Within r²SCAN, Ba4Ti11O26 in P1 is found to have a second-order elastic constant C45 of -0.5 GPa, a second-order elastic constant C46 of -0.1 GPa and a second-order elastic constant C56 of -8.6 GPa.
Within r²SCAN, orthorhombic Ni₃Bi₂ in Ibam is found to have a nearest-neighbour Ni–Ni distance of 2.22 Å and a distance between the nearest nickel and bismuth atoms of 2.65 Å.
rhombohedral BaIn₂Sn₉ in R-3m was studied in r²SCAN, where its unscreened intraband plasma energy equals 4.61 eV, its lowest unscreened intraband plasma energy over electric-field directions equals 4.42 eV, its lowest plasmon excitation energy equals 11.81 eV, its plasmonic quality factor −ε1/ε2 at 633 nm equals 0.70, its solar energy absorption of an opaque layer equals 24 % and its daylight transmission at 10 nm thickness equals 14 %.
Within r²SCAN, orthorhombic Ca₂Cu₃In₅ in Cmc2₁ is found to have a worst-axis ρ0λ of 42.8 ×10⁻¹⁶ Ω m².
monoclinic Nb₇Se₁₂ in C2/m was studied in r2SCAN+rVV10, where its occupation n_4d per Nb atom equals 4.2, its DOS-weighted average of E − EF over occupied Nb 4d states equals -2.63 eV, its occupation n_4p per Se atom equals 4.3 and its DOS-weighted average of E − EF over occupied Se 4p states equals -3.32 eV.
trigonal Ac₂AsH₂Cl in P-3m1 was studied in HSE, where its calculated smallest valence-to-conduction band separation at the same k-point equals 2.10 eV, its calculated Eg (with SOC) equals 2.04 eV and its calculated lowest direct energy gap with spin–orbit effects equals 2.04 eV.
tetragonal SrPt₂AlSn in P4/nmm was studied in r²SCAN, where its V/N equals 21.4 Å³/atom.
monoclinic Mg₂In₃Bi₄ in C2/m was studied in r2SCAN+rVV10, where its distance between the nearest magnesium and bismuth atoms equals 2.91 Å, its distance between the nearest indium and bismuth atoms equals 3.23 Å and its nearest-neighbour In–In distance equals 3.36 Å.